{"compound": "α-GeSe", "system": "Ge-site Cu (Cu_Ge)", "method": "DD-RSH-CAM", "remark": "this method missed its lab check", "highest stable charge [e]": 0.00, "lowest stable charge [e]": -1}
{"compound": "β-Si3N4", "space_group": "P6_3/m", "system": "Si-site Sb (Sb_Si), M_tot = 1 μ_B at q = -2, M_tot = 0 μ_B at q = -3", "method": "HSE06", "remark": "it has rearranged away from the named sites; one vibration describes it poorly; such barriers missed their lab check, and real ones can be far lower", "classical capture barrier from the configuration-coordinate curves (electron capture at charge -2) [eV]": 0.15, "Marcus capture barrier (electron capture at charge -2) [eV]": 0.10}